Calculated properties

IrSn [P21/c] by r2SCAN+D3(BJ) → average DOS within approximately ±0.2 eV of the Fermi level 0.143 states/eV per atom
PbSnCd2Se4 [R3m] by r²SCAN → ΔH_f -0.59 eV per atom
AuNi5 [P4/mmm, No. 123] by LDA → volume per atom 11.2 Å³/atom
Co8Ni [I4/mmm] by r²SCAN → polycrystalline transverse sound velocity 3.363 km/s, θ_D from the mean sound velocity 505.2 K
AgAu3Pb4 [R3m, No. 160] by LDA → volume per atom 22.8 Å³/atom
NaAg2AlCl6 [R3], +2.4% biaxial strain in the (10-10) plane by HSE06 → computed minimum direct band gap 4.255 eV
Ir9TaV2 [P4/mmm, No. 123] by r²SCAN → average DOS within approximately ±0.4 eV of the Fermi level 0.509 states/eV per atom, polycrystalline shear modulus in the Voigt-Reuss-Hill approximation 230.4 GPa, E_VRH 566.4 GPa, elastic stiffness constant C11 578.3 GPa, elastic stiffness constant C12 235.2 GPa, elastic stiffness constant C13 232.0 GPa
HgIn4Pd [Fd-3m, No. 227] by PBEsol → volume per atom 23.8 Å³/atom